{"compound": "PdAuSn₈", "space_group": "#21", "method": "LAK", "mean density of states in a window of roughly ±0.2 eV centred on EF [states/eV per atom]": 0.315}
{"compound": "AuIn", "space_group": "R-3m", "method": "DFT (PBE)", "remark": "doubtful: it relaxed to a cell whose proportions differ from the given one's by over 8%", "mean density of states in a window of roughly ±0.2 eV centred on EF [states/eV per atom]": 0.349, "average vF [10⁵ m/s]": 12.69}
{"compound": "LiNbCl₃", "space_group": "#194", "method": "r2SCAN meta-GGA", "remark": "doubtful", "mean density of states in a window of roughly ±0.2 eV centred on EF [states/eV per atom]": 0.405}
{"compound": "La₂SnO₄", "space_group": "#139", "method": "vdW-DF2", "mean density of states in a window of roughly ±0.2 eV centred on EF [states/eV per atom]": 0.368}
{"compound": "CoPtPdMn", "space_group": "Pmmm", "method": "DFT (PBE)", "remark": "not the ground state", "mean density of states in a window of roughly ±0.2 eV centred on EF [states/eV per atom]": 1.124, "average vF [10⁵ m/s]": 2.957, "DOS spin polarization near EF [%]": -32.97, "largest local spin magnetic moment μ_spin [Bohr magnetons]": 3.570}
{"compound": "CoPt₂NiSi₄", "space_group": "#6", "system": "(010) in-plane biaxial strain of -1%", "method": "DFT (PBEsol)", "remark": "doubtful: the average over energy may be far from the value at the Fermi level itself, and can even change the other way", "mean density of states in a window of roughly ±0.2 eV centred on EF [states/eV per atom]": 0.287}
{"compound": "VTaCN", "space_group": "#156", "method": "DFT (PBE)", "mean density of states in a window of roughly ±0.2 eV centred on EF [states/eV per atom]": 0.656, "average vF [10⁵ m/s]": 2.900}
{"compound": "LaPtGe", "space_group": "#109", "method": "DFT (PBE)", "mean density of states in a window of roughly ±0.2 eV centred on EF [states/eV per atom]": 0.630}
{"compound": "HfTiSe₃Te", "system": "nanosheet", "method": "r2SCAN meta-GGA", "remark": "doubtful", "mean density of states in a window of roughly ±0.2 eV centred on EF [states/eV per atom]": 0.218}
{"compound": "BiTiO3", "space_group": "Pm-3m", "method": "r2SCAN meta-GGA", "mean density of states in a window of roughly ±0.2 eV centred on EF [states/eV per atom]": 0.463}
{"compound": "Ga₂Se₂Te", "system": "nanosheet", "method": "DFT (PBEsol)", "mean density of states in a window of roughly ±0.2 eV centred on EF [states/eV per atom]": 0.296}
{"compound": "SrCaRu2O6", "space_group": "I-42m", "system": "+1% biaxial strain in the (001) plane, other dimensions held", "method": "DFT (PBE)", "mean density of states in a window of roughly ±0.2 eV centred on EF [states/eV per atom]": 0.466, "DOS spin polarization near EF [%]": -47.82, "largest local spin magnetic moment μ_spin [Bohr magnetons]": 1.352, "elastic strain energy [meV/atom]": 2.464, "average in-plane stress (tensile positive) [GPa]": 3.483}
{"compound": "Pb₇Si₃", "space_group": "#160", "method": "DFT (PBEsol)", "mean density of states in a window of roughly ±0.2 eV centred on EF [states/eV per atom]": 0.450}
{"compound": "Cd₂NF", "space_group": "#166", "method": "DFT (PBEsol)", "mean density of states in a window of roughly ±0.2 eV centred on EF [states/eV per atom]": 0.158, "average vF [10⁵ m/s]": 2.326}
{"compound": "ordered CdS₀.₄Se₀.₆", "space_group": "#12", "system": "+2.25% shear deformation between [100] and [010]", "method": "DFT (PBEsol)", "mean density of states in a window of roughly ±0.2 eV centred on EF [states/eV per atom]": 0.133, "elastic strain energy [meV/atom]": 1.366, "shear stress component [GPa]": 0.899}
{"compound": "RuNbO₄", "space_group": "#65", "method": "revPBE", "mean density of states in a window of roughly ±0.2 eV centred on EF [states/eV per atom]": 0.660, "DOS spin polarization near EF [%]": -22.11, "largest local spin magnetic moment μ_spin [Bohr magnetons]": 0.293}